DFT results

When As3PS6 (Pm) is calculated with HSE06+D3(BJ), the formation energy per atom is -0.14 eV atom⁻¹.

We ran DFT (r2SCAN) on AuCa2Pd (P4/mmm) and found that its formation energy per atom is -0.75 eV atom⁻¹.